Simulation summary

Formula	Space group	Case	Theory	δ(Os) relative to the ¹⁸⁹Ir source [mm/s]
monoclinic francium osmium oxide Fr5OsO6	C2/m, #12	Os-189 Moessbauer spectrometry	r²SCAN	-1.60
monoclinic ruthenium osmium antimonide RuOsSb4	P2/m, #10	Os-189 Moessbauer spectrometry	r²SCAN	0.98